First-principles data

- dissociation of adsorbed cyclo[CH₂CH₂CH₂CH₂CHCH] into cyclo[CH₂CH₂CH₂CHCHCH]* and H* on Ru(10-15): rev-vdW-DF2 transition-state C–H bond length for the bond being broken 1.44 Å, imaginary frequency of the transition state (magnitude, rigid slab) 714 cm^-1, net atomic Bader charges summed over the adsorbate in the transition state -0.22 e, ZPE correction to Ea,fwd -0.10 eV